Computed values

AuBaGe [P-6m2, hexagonal] by r2SCAN meta-GGA → Au quadrupolar coupling constant CQ (absolute value) 393 MHz, highest pure quadrupole resonance frequency of gold 196 MHz
AuFeSb4 [P2_1/c, monoclinic], 197Au Mössbauer spectroscopy by r2SCAN meta-GGA → Au quadrupole splitting 0.38 mm/s, electric field gradient Vzz at Au 3.53 ×10²¹ V/m², η of the EFG at Au 0.29
La2BaO4 [Pnma, orthorhombic], antisite Ba on the La sublattice, site 4c at 0.08 0.25 0.39, in the growth that favours it most by r²SCAN with HSE06 band edges → charge-state 0 formation energy (EF at the VB maximum) 1.12 eV, charge-state -1 formation energy (EF at the VB maximum) 1.92 eV
Ir2RuScB [P4/mmm, tetragonal], 193Ir Mössbauer spectroscopy by r2SCAN meta-GGA → Ir quadrupole splitting -2.66 mm/s, electric field gradient Vzz at Ir -15.8 ×10²¹ V/m², η of the EFG at Ir 0.76
SnAuLa4 [P2_1/m, monoclinic] by r2SCAN meta-GGA → average partial charge on lanthanum by Bader partitioning 0.95 e, average partial charge on gold by Bader partitioning -1.95 e, average partial charge on tin by Bader partitioning -1.86 e
Sn2In12Mg5 [C2/m, monoclinic] by r2SCAN meta-GGA → energy above the convex hull 88 meV/atom
AlPt6Ni [Fmmm, orthorhombic] by r²SCAN + spin-orbit coupling → μ_orb of Ni (spins ∥ c) 0.002 μB, μ_orb of Al (spins ∥ c) -0.003 μB, orbital moment μL of Ni for b-axis magnetisation 0.017 μB, orbital moment μL of Al for b-axis magnetisation 0.000 μB
AlDy3C [Pm-3m, cubic] by HSE06 hybrid DFT → intrinsic electrical conductivity divided by the relaxation time at 300 K 15 ×10¹⁸ per Ω m s, intrinsic electrical conductivity divided by the relaxation time at 600 K 18 ×10¹⁸ per Ω m s, intrinsic electrical conductivity divided by the relaxation time at 900 K 23 ×10¹⁸ per Ω m s
SnSe(100) (Pnma) covered by Sb2TeSe2(0001) by r²SCAN+rVV10 → interface dipole -0.04 eV
Pt4Sc3Si4 [Immm, orthorhombic] by r2SCAN meta-GGA → electric field gradient Vzz at Pt -15.1 ×10²¹ V/m², η of the EFG at Pt 0.02
AuCoS2 [P6_3/mmc, hexagonal], p-type transport by HSE06 + spin-orbit coupling → Seebeck coefficient α for a doping density of 1e+21/cm³ at 300 K 33 μV/K
InFeCu2Se4 [I-42m, tetragonal] by r2SCAN meta-GGA → rms displacement of Cu along c at 298 K 0.138 Å, r.m.s. amplitude of thermal vibration of Cu transverse to the c-axis at T = 298 K 0.130 Å, rms displacement of Fe along c at 298 K 0.106 Å, r.m.s. amplitude of thermal vibration of Fe transverse to the c-axis at T = 298 K 0.106 Å, rms displacement of In along c at 298 K 0.115 Å, r.m.s. amplitude of thermal vibration of In transverse to the c-axis at T = 298 K 0.113 Å